DFT results

At the r²SCAN level, Tl2Fe3S4 in Ibam shows a me*[010] of 1.7 mₑ, an electron effective mass along the c axis of 9.8 mₑ and an effective mass of electrons along the crystallographic a axis of 18 mₑ.
According to r²SCAN, Sr2Zn3As2O2 in I4/mmm has a conduction-band effective mass parallel to the ab plane of 0.17 mₑ and an electron effective mass along the c axis of 1.7 mₑ.
According to r²SCAN, Ca5V3O12F in P63/m has a conduction-band effective mass parallel to the ab plane of 27 mₑ and an electron effective mass along the c axis of 5.6 mₑ.
According to r²SCAN, Ba3Lu2O6 in I4/mmm has a conduction-band effective mass parallel to the ab plane of 0.76 mₑ.
According to r2SCAN+U, MgInVO4 in P4122 has a conduction-band effective mass parallel to the ab plane of 0.50 mₑ and an electron effective mass along the c axis of 0.47 mₑ.
At the r²SCAN level, ordered Ba0.5Ca0.5TcO4 in P-3m1 shows a conduction-band effective mass parallel to the ab plane of 4.2 mₑ.
According to r2SCAN+U, Mn2InO5 in Pbam has an electron effective mass along the c axis of 0.73 mₑ and a me*[010] of 4.3 mₑ.
At the r2SCAN+rVV10 level, NaGaCl4 in P212121 shows an effective mass of electrons along the crystallographic a axis of 0.56 mₑ, a me*[010] of 0.58 mₑ and an electron effective mass along the c axis of 0.62 mₑ.
At the r²SCAN level, Nd2MoO4(SeO3)2 in P-1 shows an effective electron mass at 14° to the a direction of 4.1 mₑ and an electron effective mass m* along a direction tilted 14° from the reciprocal axis b* of 8.4 mₑ.
According to r2SCAN+rVV10, C5H5N3O4 in P21/c has a me*[010] of 11 mₑ and an effective electron mass at 3° to the a direction of 16 mₑ.
At the r2SCAN+U level, Li4MnF7 in P-1 shows an electron effective mass at 2° from [101] of 6.2 mₑ and an electron effective mass at 19° from [10−1] of 10 mₑ.
At the r2SCAN+U level, FeVO3 in P21/c shows a me*[010] of 7.8 mₑ, an electron effective mass m* along a direction tilted 11° from the reciprocal axis a* of 11 mₑ and an electron mass 11° off the c-axis of 19 mₑ.
According to r2SCAN+rVV10, KTlZn2Cl8 in C2/m has a me*[010] of 0.68 mₑ, a [101]-direction electron mass of 2.2 mₑ and an electron effective mass at 7° from [10−1] of 3.0 mₑ.
At the r2SCAN+rVV10 level, SOBr2 in Pca21 shows a me*[010] of 4.5 mₑ, an effective mass of electrons along the crystallographic a axis of 5.2 mₑ and an electron effective mass along the c axis of 5.8 mₑ.
According to r2SCAN+rVV10, Rb4AsCl in I41/amd has a conduction-band effective mass parallel to the ab plane of 0.24 mₑ and an electron effective mass along the c axis of 0.18 mₑ.
According to r2SCAN+rVV10, KTl2CuCl5 in Ibam has an electron effective mass along the c axis of 4.4 mₑ, a me*[010] of 6.5 mₑ and an effective mass of electrons along the crystallographic a axis of 7.5 mₑ.
According to r²SCAN, LaBN2 in P-1 has an effective electron mass at 31° to the a direction of 1.0 mₑ, an electron effective mass m* along a direction tilted 9° from the reciprocal axis b* of 1.5 mₑ and an electron mass 31° off the c-axis of 4.8 mₑ.
According to r2SCAN+rVV10, C2H7ClN4S in P21/c has an electron effective mass along a direction 4° from the reciprocal axis c* of 3.5 mₑ, a me*[010] of 6.0 mₑ and an effective electron mass at 4° to the a direction of 17 mₑ.
According to r²SCAN, RbSr2PuO5 in Immm has an electron effective mass along the c axis of 22 mₑ.
According to r2SCAN+rVV10, La4AsP2N in Cmcm has an effective mass of electrons along the crystallographic a axis of 0.15 mₑ, a me*[010] of 0.53 mₑ and an electron effective mass along the c axis of 1.7 mₑ.
According to r²SCAN, AgCu2PSe4 in I-42m has a conduction-band effective mass parallel to the ab plane of 0.13 mₑ and an electron effective mass along the c axis of 0.096 mₑ.
According to r2SCAN+rVV10, BiCl3 in Pnma has a me*[010] of 0.51 mₑ, an electron effective mass along the c axis of 0.57 mₑ and an effective mass of electrons along the crystallographic a axis of 1.4 mₑ.
At the r²SCAN level, CaYO2(O2) in Cm shows an effective electron mass at 2° to the a direction of 2.0 mₑ, a me*[010] of 3.0 mₑ and an electron effective mass along a direction 2° from the reciprocal axis c* of 17 mₑ.
At the r²SCAN level, Ag3SiP7 in P21/m shows an electron effective mass along a direction 6° from the reciprocal axis c* of 0.30 mₑ, a me*[010] of 0.42 mₑ and an effective electron mass at 6° to the a direction of 0.82 mₑ.
At the r2SCAN+rVV10 level, C15H16O4 in P21 shows an effective mass of electrons along the crystallographic a axis of 3.8 mₑ.
According to r²SCAN, ordered K0.5Na0.5CuSe in P-3m1 has a conduction-band effective mass parallel to the ab plane of 0.094 mₑ and an electron effective mass along the c axis of 0.43 mₑ.
According to r2SCAN+U, Cs2NaMnO4 in P21/m has a me*[010] of 9.2 mₑ, an electron effective mass at 17° from [101] of 12 mₑ and a [10−1]-direction electron mass of 31 mₑ.
At the r2SCAN+rVV10 level, BiNbF10 in P-1 shows an effective electron mass at 3° to the a direction of 1.6 mₑ, an electron effective mass m* along a direction tilted 14° from the reciprocal axis b* of 2.2 mₑ and an electron effective mass along a direction 12° from the reciprocal axis c* of 2.9 mₑ.
According to r2SCAN+U+rVV10, Cr(NH3)3Br3 in P-1 has an electron effective mass at 14° from [1−10] of 3.0 mₑ and an electron effective mass at 6° from [10−1] of 8.9 mₑ.
According to r²SCAN, BaZnSbH in P3m1 has a conduction-band effective mass parallel to the ab plane of 0.13 mₑ and an electron effective mass along the c axis of 1.2 mₑ.
At the r²SCAN level, LiPdF5 in C2/c shows an electron effective mass along the c axis of 0.66 mₑ, an effective electron mass along a* of 11 mₑ and a me*[010] of 45 mₑ.
At the r2SCAN+rVV10 level, RbGaS2 in C2/c shows an electron effective mass along a direction 3° from the reciprocal axis c* of 0.51 mₑ and an electron effective mass perpendicular to that direction of 0.28 mₑ.